[GGA-PBEsol] TiNbMo14 (Cmmm, No. 65), neutral vacant Mo site (site 6 of 6), pure-element reservoirs, 32-atom supercell: formation energy = 3.37 eV
[HSE] InAl5 (P4/mmm, No. 123), neutral In-on-Al antisite (site 2 of 3), 54-atom cell, In-rich growth conditions (remark: doubtful: it includes the strain energy of another functional's geometry): formation energy = 0.84 eV
[GGA-PBEsol] ordered Mg0.25Cd0.25Zn0.5O (I-4, No. 82), neutral Zn-on-Cd antisite, pure-element reservoirs, 32-atom supercell: formation energy = -0.83 eV
[HSE] HfTa3C4 (Cmmm, No. 65), neutral vacant Ta site (site 1 of 2), pure-element reservoirs, 32-atom supercell (remark: doubtful: it includes the strain energy of another functional's geometry): formation energy = 5.01 eV
[GGA-PBEsol] Zr2TiMo3N6 (P312, No. 149), neutral vacant Mo site (site 1 of 3), pure-element reservoirs, 36-atom supercell: formation energy = 1.93 eV
[r²SCAN+rVV10] TiRh4Al3 (P4/mmm, No. 123), neutral vacant Al site (site 2 of 3), pure-element reservoirs, 32-atom supercell: formation energy = 2.45 eV
[r²SCAN] PbFCl-type CeOCl (P4/nmm, No. 129), neutral Li interstitial, pure-element reservoirs, 24-atom supercell (remark: doubtful: it includes the strain energy of another functional's geometry): formation energy = -0.19 eV
[SG4] La2YPt2 (P4/mbm), neutral Y vacancy, 30-atom cell, from the pure elements (remark: doubtful: it includes the strain energy of another functional's geometry): formation energy = 1.50 eV
[HSE] Sr2HfPtO6 (C2/m), neutral O vacancy (4-fold site), 30-atom cell, from the pure elements (remark: doubtful: it includes the strain energy of another functional's geometry): formation energy = 3.19 eV
[GAM] WNi2 (Immm), neutral W vacancy, 27-atom cell, Ni-rich (remark: doubtful: it includes the strain energy of another functional's geometry): formation energy = 2.95 eV
[HSE] Mo4Pt3Ag (Cmm2, No. 35), neutral Mo-on-Ag antisite, pure-element reservoirs, 32-atom supercell (remark: doubtful: it includes the strain energy of another functional's geometry): formation energy = -1.50 eV
[MS0] TiNb2Ru4Al (R-3m, No. 166), neutral Ti-on-Nb antisite, pure-element reservoirs, 32-atom supercell (remark: doubtful: it includes the strain energy of another functional's geometry): formation energy = -1.31 eV
[vdW-DF-cx] Y8Ru (P-62m, No. 189), neutral B interstitial, 27-atom cell, Y-rich growth conditions (remark: doubtful: it includes the strain energy of another functional's geometry): formation energy = 0.06 eV
[BEEF-vdW] Ru6ZnSi5 (C2/m, No. 12), neutral Zn-on-Ru antisite (next to 6 Ru, 6 Si and 2 Zn), pure-element reservoirs, 24-atom supercell (remark: doubtful: it includes the strain energy of another functional's geometry): formation energy = 2.25 eV
[TM] Au2AgIn2Sn (P-4m2, No. 115), neutral Sn-on-Ag antisite, pure-element reservoirs, 24-atom supercell (remark: doubtful: it includes the strain energy of another functional's geometry): formation energy = -0.90 eV
[GGA-PBEsol] Sc2HfIn3 (P4/mmm, No. 123), neutral Hf-on-In antisite (next to 4 Hf, 4 In and 4 Sc), pure-element reservoirs, 24-atom supercell: formation energy = 0.75 eV
[r²SCAN] La2Ir4AlSn3 (P-4m2, No. 115), neutral Al-on-Sn antisite (4-fold site), pure-element reservoirs, 30-atom supercell: formation energy = -0.70 eV
[PET-MAD-S 1.6 (machine-learned potential)] ordered W0.875Mo0.125 (R-3m, No. 166), neutral vacant W site (site 2 of 3), 32-atom cell, Mo-rich growth conditions: formation energy = 3.23 eV
[MACE-MPA-0 (machine-learned potential)] CaAu2In (Fm-3m), neutral Au-on-In antisite, 32-atom cell, from the pure elements: formation energy = 0.26 eV
[MACE-MPA-0 (machine-learned potential)] Hf3TaSe8 (P-3m1, No. 164), neutral vacant Se site (site 3 of 4), pure-element reservoirs, 36-atom supercell (remark: doubtful: it includes the strain energy of another functional's geometry): formation energy = 2.77 eV
[SevenNet-l3i5 (machine-learned potential)] Pt9Pd2Zn (P4/mmm), neutral Zn vacancy, 48-atom cell, from the pure elements: formation energy = 2.03 eV
[PBEsol+D3(BJ)] GaAl3P3As (Amm2), neutral P-on-Ga antisite, 32-atom cell, from the pure elements (remark: doubtful: it includes the strain energy of another functional's geometry): formation energy = 2.38 eV
[BEEF-vdW] VTaNbC3 (P3m1, No. 156), neutral vacant Ta site (site 2 of 2), pure-element reservoirs, 48-atom supercell (remark: doubtful: it includes the strain energy of another functional's geometry): formation energy = 3.83 eV
[SevenNet-l3i5 (machine-learned potential)] ZrTi2VS8 (P-1, No. 2), neutral vacant Ti site (site 1 of 2), pure-element reservoirs, 36-atom supercell: formation energy = 5.30 eV
[r²SCAN] Ti4CrCN4 (C2/m, No. 12), neutral C-on-N antisite (next to 2 Cr and 4 Ti), pure-element reservoirs, 30-atom supercell (remark: not the ground state; doubtful: it includes the strain energy of another functional's geometry): formation energy = 1.81 eV
[r²SCAN] FePd7 (I4/mmm, No. 139), neutral vacant Pd site (next to 2 Fe and 10 Pd), 32-atom cell, Fe-rich growth conditions: formation energy = 1.32 eV
[GGA-PBEsol] ScPd5In4 (P4/mmm, No. 123), neutral O interstitial, pure-element reservoirs, 40-atom supercell: formation energy = -3.50 eV
[AM05] LiH2AsOF6 (Imma), neutral H vacancy, 44-atom cell, from the pure elements (remark: doubtful: it includes the strain energy of another functional's geometry): formation energy = 3.65 eV
[SCAN+rVV10] Ta3Nb8 (C2/m, No. 12), neutral vacant Nb site (next to 7 Nb and 1 Ta), 33-atom cell, Ta-rich growth conditions (remark: doubtful: it includes the strain energy of another functional's geometry): formation energy = 3.10 eV
[GGA-PBEsol] Cr5B2Ge (I4/mcm), neutral B vacancy, 32-atom cell, from the pure elements: formation energy = 2.34 eV
[HSE] ordered Hf0.5Zr0.5TaGe (I4mm, No. 107), neutral Zr-on-Ta antisite, pure-element reservoirs, 30-atom supercell (remark: doubtful: it includes the strain energy of another functional's geometry): formation energy = 0.25 eV
[r²SCAN+SOC] Ta4Nb3VC8 (P2/m, No. 10), neutral vanadium-on-Nb antisite (site 1 of 2), pure-element reservoirs, 32-atom supercell (remark: doubtful: it includes the strain energy of another functional's geometry): formation energy = 0.51 eV